Simulation summary

crystal & symmetry & case & theory & result \\
\hline
half-Heusler MnNiSb & - & - & r2SCAN & negative of the reaction energy for N$_{2}$ uptake 1.09 eV per molecule; first-step gravimetric N$_{2}$ capacity 6.0 % \\
SrIn2 & P63/mmc & - & r2SCAN & negative of the reaction energy for N$_{2}$ uptake 0.45 eV per molecule; first-step gravimetric N$_{2}$ capacity 8.8 % \\
Y$_{2}$GeAs$_{3}$ & P-3m1, trigonal & - & r2SCAN & negative of the reaction energy for N$_{2}$ uptake 0.72 eV per molecule; first-step gravimetric N$_{2}$ capacity 2.9 % \\
Sr$_{2}$AuTl & Fm-3m, cubic & species: N2, one step: N2 & r2SCAN & negative of the reaction energy for N$_{2}$ uptake 1.45 eV per molecule; first-step gravimetric N$_{2}$ capacity 0.8 % \\
Sr$_{2}$RhGa & R3m, rhombohedral & - & r2SCAN+rVV10 & negative of the reaction energy for N$_{2}$ uptake 4.34 eV per molecule \\